DFT results

compound; space group; system; method; remark; result
TlHo2(AsO4)3; No. 88; -; r2SCAN+rVV10, averaged at 300 K; -; direction-averaged hole mass 4.81 m₀
thortveitite-type Ca2As2O7; No. 12; -; r²SCAN; -; formation energy per atom -2.27 eV atom⁻¹
Hf3TaWSi3N; No. 182; (21-30)-oriented surface; r²SCAN; -; surface energy γ 2.36 J/m2
CoNi2B (cobalt nickel boride); No. 62; (021)-oriented surface; r²SCAN; -; surface energy γ 2.52 J/m2
MnOs2; P2/m; -; r²SCAN; -; average volume per atom 13.7 Å3/atom
CaMg4Bi2Te2; P-3m1; -; r2SCAN+rVV10; -; "shear modulus 15 GPa; elastic modulus (E) 39 GPa"
intermetallic Ru3Ga2Al2; No. 139; -; r²SCAN; -; bulk modulus B_0 200 GPa
NiZr3Te6 (nickel zirconium telluride); No. 162; -; r²SCAN; -; "shear modulus 32 GPa; elastic modulus (E) 78 GPa"
intermetallic CaRh3Ga2; No. 191; neutral Ca vacancy defect (VCa), Ca-rich conditions; PBEsol; -; formation energy E_f 4.22 eV
Nb5VO15 (niobium vanadium oxide); No. 9; -; r²SCAN; -; formation energy per atom -2.81 eV atom⁻¹
Cs2Pt2In; Ibam; -; r2SCAN+rVV10; -; "crystallographic density D_x 7.32 g cm⁻³; energy above the convex hull of competing phases 255 meV per atom; cohesion energy 3.35 eV atom⁻¹; density of states at the Fermi level 0.33 per eV per atom"
AlTiTe3Cl; P-3m1; -; r2SCAN+D4; -; "crystallographic density D_x 4.57 g cm⁻³; energy above the convex hull of competing phases 38 meV per atom; density of states at the Fermi level 0.15 per eV per atom"
intermetallic Hf2Re; No. 63; -; r²SCAN; -; bulk modulus B_0 154 GPa
W3ReN8 (tungsten rhenium nitride); No. 187; -; r²SCAN; -; net magnetic moment μ 0.00 Bohr magnetons per atom
Tl4Sr8GaNb10ReO40; No. 83; -; r²SCAN; -; "crystallographic density D_x 5.98 g cm⁻³; energy above the convex hull of competing phases 27 meV per atom; cohesion energy 6.09 eV atom⁻¹"
Sr3Pt2; R-3; (0001) surface; r2SCAN+rVV10; -; surface energy γ 0.77 J/m2
MgGe2O5; Cmcm; (100) surface; r²SCAN; -; surface energy γ 0.90 J/m2
LiGdMgN2 (lithium gadolinium magnesium nitride); No. 156; -; r²SCAN; -; "shear modulus 96 GPa; elastic modulus (E) 231 GPa"
intermetallic Sm5NiBi2; No. 140; -; r²SCAN; -; average volume per atom 29.2 Å3/atom
Ti5ON3; No. 160; -; r²SCAN; -; bulk modulus B_0 239 GPa
RbCa23Zr3TaO32; Cm; -; r2SCAN0; -; formation energy per atom -3.27 eV atom⁻¹
Cs2MgHg2Te4 (cesium magnesium mercury telluride); No. 72; -; r²SCAN; -; net magnetic moment μ 0.00 Bohr magnetons per atom
Mn6Fe4Ge3Si3; No. 189; -; r²SCAN; -; formation energy per atom -0.24 eV atom⁻¹
Nb15MoCo16Ge12Si4; No. 217; -; r²SCAN; -; formation energy per atom -0.50 eV atom⁻¹
HgZn2Se3; Cc; (010) surface; r²SCAN; on (010), C next to Zn, H to Se; r2SCAN dissociative adsorption energy of CH4 (adjacent fragments) 1.64 eV
Zr6Sn2C (zirconium tin carbide); No. 14; (100)-oriented surface; r²SCAN; -; surface energy γ 1.43 J/m2
Mo3Sb2O12; Pbcn; -; HSE06; -; theoretical E_g (direct) 3.88 eV
Ta3ZnN; Cmcm; (131) surface; r²SCAN; -; surface energy γ 2.47 J/m2
Zr32BC24N7; No. 47; (001)-oriented surface; the study of adsorption in HSE06+D4 (starting from r2SCAN's structures); -; "ΔE_ads of H (HSE06-D4) -0.78 eV; ΔE_ads of N (HSE06-D4) -1.25 eV; E_ads(H) − E_ads(N) (HSE06+D4) 0.47 eV"
K2MnSbO6; No. 62; -; a learned potential, on a structure that the potential relaxed and DFT didn't; -; "volume of the MLFF-optimized structure without DFT optimization 15.42 Å3/atom; MLFF formation energy E_form of the MLFF-optimised structure without DFT re-optimisation -1.771 eV atom⁻¹; MLIP energy above competing phases (MLIP-relaxed structure, no DFT relaxation) 49 meV per atom"
delta-CaTeO3; -; -; r2SCAN+rVV10; -; bulk modulus B_0 30 GPa
intermetallic Fe4Co3Pt; No. 166; -; r²SCAN; -; "square root of the Fermi-surface average of v_F² 4.82 10⁵ m/s; a-axis plasma energy ħω_p 6.36 eV; unscreened plasma frequency along b 6.36 eV; intraband plasma frequency for c-axis polarisation 6.40 eV"